Computed values

ZrMoIr2Si2 (Pmn21) | MACE-MPA-0 (machine-learned potential) | volume 15.1 Å³ per atom
α-quartz SiO<sub>2</sub> (P3<sub>2</sub>21, #154), (0001) facet, 12.7 Å thick | PBEsol | electron affinity 4.60 eV [expt.: SiO2 (phase not stated): electron affinity = 0.9 eV]